Relaxed structures from a DFT study of the reaction AlH3(N(CH3)3)* → AlH3* + N(CH3)3* on Al/Ni-terminated NiAl(110) precovered with 3.0 (EtCp) per nm²

They can include metastable forms and reference structures, such as a clean host or a free molecule. Learned potentials proposed many of the starting structures, and made any amorphous part.

A slab (Al56C35H45Ni56), relaxed in rev-vdW-DF2 with the first 56 atoms held:
192
Lattice="14.112 0 0 -4.704 11.6418 0 0 0 27.5" pbc="T T F"
Ni 0 0 6
Ni 7.056 0 6
Al 4.704 0.832 6
Al 11.76 0.832 6
Ni 2.352 1.663 6
Ni 9.408 1.663 6
Al 0 2.495 6
Al 7.056 2.495 6
Ni 4.704 3.326 6
Ni 11.76 3.326 6
Al 2.352 4.158 6
Al 9.408 4.158 6
Ni 0 4.989 6
Ni 7.056 4.989 6
Al -2.352 5.821 6
Al 4.704 5.821 6
Ni 2.352 6.652 6
Ni 9.408 6.652 6
Al 0 7.484 6
Al 7.056 7.484 6
Ni -2.352 8.316 6
Ni 4.704 8.316 6
Al 2.352 9.147 6
Al 9.408 9.147 6
Ni 0 9.979 6
Ni 7.056 9.979 6
Al -2.352 10.81 6
Al 4.704 10.81 6
Ni 3.528 0 8.037
Ni 10.584 0 8.037
Al 1.176 0.832 8.037
Al 8.232 0.832 8.037
Ni 5.88 1.663 8.037
Ni 12.936 1.663 8.037
Al 3.528 2.495 8.037
Al 10.584 2.495 8.037
Ni 1.176 3.326 8.037
Ni 8.232 3.326 8.037
Al -1.176 4.158 8.037
Al 5.88 4.158 8.037
Ni 3.528 4.989 8.037
Ni 10.584 4.989 8.037
Al 1.176 5.821 8.037
Al 8.232 5.821 8.037
Ni -1.176 6.652 8.037
Ni 5.88 6.652 8.037
Al 3.528 7.484 8.037
Al 10.584 7.484 8.037
Ni 1.176 8.316 8.037
Ni 8.232 8.316 8.037
Al -1.176 9.147 8.037
Al 5.88 9.147 8.037
Ni -3.528 9.979 8.037
Ni 3.528 9.979 8.037
Al 1.176 10.81 8.037
Al 8.232 10.81 8.037
Al 4.678 0.818 10.048
Ni 2.341 1.631 9.989
Al 0.008 2.494 9.989
Al 2.352 4.17 10.045
Al 9.427 4.178 10.022
Al -2.351 5.832 10.027
Ni 9.386 6.696 10.035
Al -0.006 7.478 10.012
Ni 4.717 8.287 10.027
Al 2.345 9.125 10.02
Al 4.716 10.84 10.034
Al 11.74 0.849 10.089
Ni 9.426 1.691 10.086
Al 7.04 2.459 10.066
Ni 4.734 3.338 10.119
Ni 11.787 3.353 10.118
Ni -0.033 4.969 10.058
Ni 7.036 4.978 10.074
Al 4.708 5.81 10.135
Ni 2.356 6.621 10.052
Al 7.046 7.478 10.101
Ni -2.358 8.36 10.062
Al 9.418 9.164 10.149
Ni 0.017 9.996 10.082
Ni 7.11 9.994 10.11
Al -2.341 10.812 10.138
Ni 2.293 11.603 10.09
Ni 9.41 11.622 10.057
Ni 13.012 1.78 11.909
Ni 1.1 3.319 11.921
Ni 8.288 3.333 11.914
Ni -1.173 6.63 11.932
Ni 1.17 8.25 11.939
Ni 3.517 9.978 11.897
Ni 5.77 1.585 12.032
Al 3.409 2.536 11.979
Ni 10.645 5.004 11.953
Al 5.837 9.203 12.016
Ni 10.495 0.044 12.074
Al 1.186 0.864 12.093
Al 8.186 0.857 12.096
Ni 3.438 4.974 12.13
Al 1.122 5.808 12.132
Al 8.285 5.778 12.065
Al 10.616 7.431 12.089
Al 3.482 7.529 12.087
Ni 8.176 8.279 12.141
Al -1.092 9.099 12.119
Al 8.224 10.945 12.141
Ni 3.566 0.057 12.151
Al 5.966 4.078 12.162
Ni 5.822 6.758 12.185
Ni -3.368 9.894 12.208
Al 10.585 2.554 12.269
Al 1.211 10.669 12.27
Al -1.129 4.212 12.64
H 5.559 1.68 13.834
C 5.092 0.647 13.901
C 4.155 4.515 14.136
C 3.601 5.827 14.069
C 4.71 6.814 14.125
C 9.021 8.124 14.065
C 10.347 8.796 14.131
C 8.008 9.127 14.115
C -4.022 10.216 14.149
C 5.617 4.611 14.186
C 5.936 6.048 14.152
C 8.639 10.457 14.159
H 6.378 11.273 14.21
C 10.388 0.465 14.3
C 10.793 1.851 14.413
H 11.838 2.151 14.383
C 1.187 11.188 14.441
C 3.783 0.5 14.502
H 3.01 1.268 14.515
H 3.596 3.655 14.507
H 2.614 6.065 14.467
H 8.899 7.124 14.49
H 7.014 8.94 14.518
H 2.271 11.211 14.468
H 6.846 6.434 14.616
H -2.53 7.098 14.619
H -3.327 10.919 14.604
H 3.498 8.489 14.716
H 5.202 8.858 14.716
H 6.208 3.927 14.799
C -1.052 4.291 14.807
H 8.242 11.232 14.822
H 11.968 4.337 14.925
H -1.734 8.653 14.853
C 9.14 0.349 14.963
H -0.563 6.501 14.964
C -2.695 8.129 14.976
C 4.485 8.061 14.968
C 9.766 2.53 15.121
H 3.946 11.037 15.148
C -0.281 5.476 15.188
H -0.596 2.122 15.354
C -0.31 3.174 15.392
H 9.752 3.595 15.353
C 0.394 10.452 15.352
C -0.877 11.043 15.393
C 8.752 1.615 15.462
H 0.591 8.336 15.536
H 6.619 1.831 15.69
C 0.839 5.075 15.884
C 0.833 3.638 16.007
H -1.698 10.734 16.038
C 0.877 9.246 16.099
H 1.98 9.251 16.096
C 7.54 1.926 16.292
H 1.595 5.737 16.311
H 2.859 2.988 16.367
C 4.553 7.748 16.468
C -3.103 8.083 16.454
H 1.623 1.746 16.597
H 7.595 2.979 16.617
H 10.05 7.561 16.586
H 3.819 6.976 16.745
C 1.838 2.817 16.758
H 5.551 7.378 16.751
H -3.218 9.096 16.873
H -2.346 7.543 17.043
H 4.342 8.649 17.064
H 2.609 11.604 17.216
C 7.404 1.016 17.519
C 0.374 9.146 17.541
H -0.723 9.134 17.587
H 0.735 8.222 18.016
H 6.506 1.272 18.101
H 0.724 10.002 18.138
H 8.283 1.105 18.174
C 1.845 3.118 18.263
H 2.083 4.175 18.451
H 0.858 2.915 18.703
H 2.593 2.504 18.787
